{"formula": "low-density amorphous InGaZnO4 (4.75 g/cm³)", "case": "96 O atoms, defect-free, quenched sample 1", "xc": "r2SCAN with semicore states", "remark": "such values missed their lab check; a learned potential made the glass", "average absolute nuclear quadrupole coupling constant C_Q of ¹⁷O across all sites [MHz]": 4.26, "site-averaged magnitude of the ¹⁷O NMR quadrupolar coupling C_Q (71 sites with 3 metal atoms in the first coordination shell) [MHz]": 4.76, "site-averaged magnitude of the ¹⁷O NMR quadrupolar coupling C_Q (25 sites with 4 metal atoms in the first coordination shell) [MHz]": 2.84}
{"formula": "amorphous In-Zn oxide (In:Zn = 1:5)", "case": "O atom (bonded to 4 Zn; 3.88 Å from the defect) at interstitial H (charge -1; as a hydroxyl; nearest metals Zn at 2.3 Å, Zn at 2.3 Å, In at 2.5 Å, Zn at 2.6 Å and Zn at 2.6 Å)", "xc": "HSE06 on r2SCAN geometries", "remark": "such values missed their lab check; a learned potential made the glass; it may ionize in a larger cell; metals trap two of the electrons, and in HSE06 such forms are almost never as stable as charge +1; includes a lasting rearrangement of the glass", "¹⁷O NMR quadrupolar coupling parameter C_Q [MHz]": 2.93}
{"formula": "SiO2 on Si(111) (model 2)", "case": "Si atom (bonded to 3 O at 1.62 to 1.64 Å and 1 Si at 2.31 Å; 1.3 Å into the amorphous SiO2 from the interface) in a stack", "xc": "HSE06 ΔSCF", "remark": "atoms' shifts narrowly missed their lab check; one small model of the interface; the frozen core made Si's shifts 12% too large in test molecules; includes this model's interface dipole", "Si 2p binding energy shift relative to the average inside the Si layer [eV]": 2.80}
{"formula": "an isolated pair of neutral Ca and Ge atoms", "case": "lowest electronic state found, relative to the separate atoms", "xc": "scalar-relativistic CCSD(T)", "remark": "not checked against measurements", "interaction energy at a separation of 0.5 Å [eV]": 1181.7, "interaction energy at a separation of 0.6 Å [eV]": 640.8, "interaction energy at a separation of 0.7 Å [eV]": 381.5, "interaction energy at a separation of 0.8 Å [eV]": 244.2, "interaction energy at a separation of 0.9 Å [eV]": 162.2, "interaction energy at a separation of 1 Å [eV]": 107.7}
{"formula": "gaseous PbCl", "case": "name: lead monochloride", "xc": "ωB97X-D3(BJ)", "interatomic distance d(Pb-Cl) [angstrom]": 2.448}
{"formula": "non-crystalline In–Ga–Zn oxide with [In]:[Ga]:[Zn] = 1:1:4", "case": "Zn atom (bonded to 4 O at 1.95 to 1.99 Å) (the lower in coupling of 2 such), defect-free, quenched sample 1", "xc": "HSE06 on r2SCAN geometries", "remark": "such values missed their lab check; a learned potential made the glass; the sign means little, as η is near 1", "C_Q (e²qQ/h) of ⁶⁷Zn [MHz]": -5.1}
{"formula": "gas-phase dissociative ionization e⁻ + GeH2Et → GeHEt⁺ + H + 2 e⁻", "xc": "PBE0-D3(BJ)//ωB97X-D3(BJ)", "remark": "not checked against measurements", "thermochemical reaction threshold ΔE(0 K) [eV]": 10.45}
{"formula": "cubic zinc-blende Al0.75Sc0.25N with 12.5% of the cations substituted by B", "case": "stress-free, one quasi-random Al30Sc12B6N48 cell", "xc": "r2SCAN+rVV10", "remark": "not checked against measurements", "total energy relative to the wurtzite structure [meV per formula unit]": 83.9}
{"formula": "RuCl4/CH3OH thermal ALD process for Ru on Ru(0001)", "case": "doses: 10 Pa for 2 s then 100 Pa for 10 s, with 5 s purges", "xc": "a mean-field microkinetic model on r2SCAN+rVV10//rev-vdW-DF2 (worse than guessing on published processes)", "remark": "this model missed its lab check; the precursor may be bound too weakly, as this method favours another spin; no growth of Ru; that may be false, as this functional puts deposition too far uphill", "net Ru atom uptake per ALD cycle at 100 °C [atoms/nm²]": 0.00, "net Ru atom uptake per ALD cycle at 200 °C [atoms/nm²]": 0.00}
{"formula": "cubic C", "sg": "No. 227", "case": "under a constant hydrostatic pressure of 8 GPa, in tension along [100], other stresses relaxed, stress and strain counted from the hydrostatic state", "xc": "r²SCAN", "remark": "on a k-mesh that may miss the band edges", "calculated E_gap (tensile strain = 12.5%) [eV]": 2.60, "calculated E_gap (tensile strain = 15%) [eV]": 2.31, "calculated E_gap (tensile strain = 17.5%) [eV]": 2.03, "calculated E_gap (tensile strain = 20%) [eV]": 1.79, "calculated E_gap (tensile strain = 22.5%) [eV]": 1.55, "calculated E_gap (tensile strain = 25%) [eV]": 1.33}
{"formula": "bare rutile TiO2(110)", "case": "ordered monolayer of the thiol C8H18S (R-SH → RS* + H*, R = octyl, H* on a surface anion), 3.49 molecules per nm², 2 per cell", "xc": "BEEF-vdW on rev-vdW-DF2 geometries", "remark": "not checked against measurements; sensitive to the slab's thickness; protons moved, so the layer isn't quite the equation's product", "reaction energy per molecule relative to the uncoated surface and gas-phase molecules (negative = favorable) [eV]": -0.84}
{"formula": "amorphous In-Ga-Zn oxide (In:Ga:Zn = 1:3:2)", "case": "Ga atom (bonded to 3 O and 1 H; to 4 O without the defect; 1.72 Å from the defect) at an O vacancy holding one H (charge +1; as H on metal; the missing O was bonded to 2 Ga and 1 Zn; nearest metals Ga at 2.0 Å, Ga at 2.0 Å, Zn at 2.9 Å, Ga at 3.2 Å and Ga at 3.3 Å)", "xc": "r²SCAN", "remark": "not checked against measurements; a learned potential made the glass; without the cell's charged background, about 0.2 eV higher per unit of positive charge; with the core hole its sign may differ", "initial-state Ga 1s core-level shift (CLS) from the mean Ga binding energy in the defect-free film [eV]": 0.61, "initial-state ΔBE(Ga 1s) vs. the same atom without the defect [eV]": 0.80}
{"formula": "monoclinic ZrO2, space group P21/c, doped with barium (3.12% of cation sites) and containing 1.56% compensating oxygen vacancies", "case": "clamped to the polar phase's (001) plane at +2% biaxial strain, in its own lowest orientation, one quasi-random Zr31BaO63 cell", "xc": "r2SCAN+rVV10", "cell volume divided by the number of cation sites [Å3]": 35.51, "mean in-plane stress (tensile positive) [GPa]": -0.6}
{"formula": "amorphous Ru20Al80 (a-Ru20Al80)", "case": "melt-quenched, atoms at rest", "xc": "r2SCAN + Kubo-Greenwood on PBEsol geometries", "remark": "this method missed its lab check on glasses; a learned potential made the glass", "zero-temperature resistivity [μΩ-cm]": 224}
{"formula": "bare Al(111) surface", "case": "C atom (in C3H9Si; bonded to 3 H and Si; one of 3 alike) of the adsorbed product of the step SiMe3(NMe2) → SiMe3* + NMe2*, coverage 0.91 per nm²", "xc": "r2SCAN ΔSCF on r2SCAN+rVV10 geometries", "remark": "its lab check passed, but had no case like this; the product may have lower forms", "C 1s binding energy (referenced to the Fermi level, calibrated to one measured line) [eV]": 283.90}
{"formula": "bare Co(0001) surface", "case": "O atom (bonded to O, and to Co of the surface) of intact adsorbed O2, coverage 1.19 per nm²", "xc": "PBEsol ΔSCF on r2SCAN+rVV10 geometries", "remark": "at best metastable, as a reacted form is lower", "O 1s binding energy (referenced to the Fermi level, calibrated to one measured line) [eV]": 530.21}
{"formula": "gaseous SiMe3F", "case": "name: fluorotrimethylsilane", "xc": "binary-encounter-Bethe (BEB) theory on Hartree-Fock orbitals with an ωB97M-V threshold", "remark": "not checked against measurements", "total electron-impact ionization cross section at 100 eV [Å²]": 12.1, "total electron-impact ionization cross section at 200 eV [Å²]": 9.77, "total electron-impact ionization cross section at 500 eV [Å²]": 5.79, "total electron-impact ionization cross section at 1000 eV [Å²]": 3.52}
{"formula": "α-quartz SiO2", "sg": "No. 154", "case": "B_i, charge +3, atom: O with 1 B at 1.51 Å and 2 Si at 1.74 to 1.77 Å, 1.5 Å from the defect", "xc": "PBEsol ΔSCF on r2SCAN geometries", "remark": "such values missed their lab check", "change in oxygen 1s binding energy from its perfect-crystal value [eV]": 5.16}
{"formula": "fluorine-passivated α-Al2O3(0001) with 15.3 fluorine atoms per nm²", "case": "ligand transfer F* + SiCl3(CH3) → Cl* + SiFCl2(CH3), which hands Cl to a top Al atom (originally bonded to 3 O and 3 F), 1.37 nm² cell", "xc": "r2SCAN+rVV10", "remark": "not checked against measurements; a surface atom is also pulled from its site", "reaction energy from the separated reactants to the adsorbed products, before desorption [eV]": 1.72}
{"formula": "gas-phase ion-pair formation e⁻ + ZrCl3(OMe) → ZrCl2(OMe)⁺ + Cl⁻ + e⁻", "xc": "PBE0-D3(BJ)//ωB97X-D3(BJ)", "remark": "not checked against measurements", "thermochemical reaction threshold ΔE(0 K) [eV]": 8.55}
{"formula": "nitrogen vacancy near the Si3N4/Si(001) interface", "case": "2.3 Å into the amorphous Si3N4 from interface 2, at a site bonded to 3 Si, Fermi level at the VBM of Si, against N2 molecules", "xc": "HISS", "remark": "one site in one model; probably a metastable form; not checked against measurements", "ΔEf, charge state 0 [eV]": 4.39}
{"formula": "HfO2:Ce (Pca2₁, Ce on 12.5% of cation sites)", "case": "stress-free, one quasi-random Hf28Ce4O64 cell, uniform polarization reversal with the polar and spacer layers swapping roles", "xc": "r²SCAN", "remark": "not checked against measurements; another path to the same state is lower", "ferroelectric switching barrier [meV per formula unit]": 55.3}
{"formula": "amorphous In2O3", "case": "O atom (bonded to 3 In; 3.88 Å from the defect) at an O vacancy (charge +2; the missing O was bonded to 3 In; nearest metals In at 2.5 Å, In at 2.9 Å, In at 3.2 Å, In at 3.6 Å and In at 3.8 Å)", "xc": "r²SCAN", "remark": "not checked against measurements; a learned potential made the glass; includes a lasting rearrangement of the glass; without the cell's charged background, about 0.2 eV higher per unit of positive charge; with the core hole its sign may differ", "initial-state O 1s core-level shift (CLS) from the mean O binding energy in the defect-free film [eV]": -0.35, "initial-state ΔBE(O 1s) vs. the same atom without the defect [eV]": -0.34}
{"formula": "reaction 7 NiSi2(s) + Ni(CH2CHCH2)2(g) → 8 NiSi(s) + 6 SiC(s) + 5 H2(g)", "xc": "RPBE//rev-vdW-DF2", "remark": "this method missed its lab check, putting depositions too far uphill", "reaction energy (electronic) [eV]": -2.98, "reaction free energy ΔG(T = 200 °C, pi = 1 bar for each gas) [eV]": -5.55, "reaction free energy ΔG(T = 300 °C, pi = 1 bar for each gas) [eV]": -5.88, "reaction free energy ΔG(T = 400 °C, pi = 1 bar for each gas) [eV]": -6.22}